Compound & Space group & System & Method & Calculated E$_g$ [eV] & expt. \\
\hline
GaP & R$\bar{3}$m & -2.4% (10$\bar{1}$0) biaxial strain & HSE06@PBE & 1.4 & unstrained GaP (zincblende, F-43m): band gap = 2.2 eV (300 K) \\
HfSSe & - & two-dimensional crystal & DFT (PBE) & 0.8 & - \\